{"compound": "α-LiAlO2", "space_group": "R-3m", "method": "r2SCAN", "incompressibility [GPa]": 156}